First-principles data

single Ni adatom on a pseudomorphic Ni monolayer on Cu(100) / RPBE (remark: not checked against measurements; the added element's arrangement is assumed) / adatom migration barrier for hopping in the most favourable direction: 0.888 eV / barrier for replacement of a surface-layer atom by the adatom (exchange process): 0.383 eV